amorphous HfO$_{2}$ surface with F at an areal density of 6.7 atoms/nm², F atom (bonded to Si) of intact adsorbed SiF4, coverage 0.84 per nm²; HSE06 ΔSCF on r2SCAN+rVV10 geometries (remark: its lab check passed, but had no case like this; one small patch, and a learned potential made the glass; the surface is metastable, as it has a lower form; a bond of the surface opens); core-level F 1s binding energy (from the vacuum level of the adsorbate-free surface, calibrated to one measured line) 692.04 eV